DFT results

Formula; System; Theory; Remark; Result
Si(111), with one H on each top Si atom; etch step (*Si)SiH2F → *SiF + SiH2(g) (SiH2 leaving), 1.15 nm² cell; r2SCAN+rVV10; the saddle covers only part of the step; "silicon-fluorine distance in the transition-state geometry, for the bond that forms 1.78 Å; r(Si-F) at the TS, bond broken 1.90 Å; Si–Si distance at the saddle point, bond broken by the reaction 2.81 Å; lower bound on the magnitude of the transition-state imaginary frequency 145 cm⁻¹"
amorphous SiO₂ surface with 4.1 OH nm⁻²; etch step (*O)2Si(OH)2 + HF(g) → (*O)SiF(OH)2 + *OH (HF breaking the Si-O back bond, with a neighbouring group of the surface as the proton's relay), at a site where one Si atom starts bonded to O at 1.60, O at 1.63, O at 1.64, O at 1.64 Å, 1.45 nm² cell; r2SCAN+rVV10; "one patch of a glass that a learned potential made; one site of one small amorphous model; the surface is metastable, as it has a lower form"; "silicon-fluorine distance in the transition-state geometry, for the bond that forms 1.62 Å; O-H distance at the transition state (a bond that the reaction forms, shorter of two) 1.01 Å; O-H distance at the transition state (a bond that the reaction forms, longer of two) 2.88 Å; r(F-H) at the TS, bond broken 1.57 Å; r(O-H) at the TS, bond broken 0.98 Å; r(Si-O) at the TS, bond broken 2.71 Å"
β-Si3N4(0001) with 6.0 Cl and 6.0 NH per nm²; etch step (*N)2(*NH)SiCl + HF(g) + HF(g) → (*N)2(*NH)SiF + HCl(g) + HF(g) (HF replacing Cl, with a second HF as the proton's relay), 1.50 nm² cell; r2SCAN+rVV10; -; "Si-F distance at the transition state (a bond that the reaction forms) 2.05 Å; F-H distance at the transition state (a bond that the reaction forms) 1.32 Å; Cl-H distance at the transition state (a bond that the reaction forms) 1.78 Å; F-H distance at the transition state (a bond that the reaction breaks, shorter of two) 1.01 Å; F-H distance at the transition state (a bond that the reaction breaks, longer of two) 1.03 Å; scissile Si–Cl bond length in the transition structure 2.36 Å"